First-principles data

DFT-r2SCAN run on GaN, boron–phosphorus complex (B_Ga–P_N), defect charge of 0 finished: N Bader charge averaged over 3 atoms located 2.1 Å from the center of the defect = -1.73 e, Ga Bader charge averaged over 3 atoms located 2.8 Å from the center of the defect = 1.43 e, Bader effective charge of an individual Ga atom at a distance of 3.0 Å from the defect center = 1.61 e, Bader effective charge of an individual N atom at a distance of 3.2 Å from the defect center = -1.61 e, Ga Bader charge averaged over 4 atoms located 3.2 Å from the center of the defect = 1.60 e, Ga Bader charge averaged over 2 atoms located 3.6 Å from the center of the defect = 1.61 e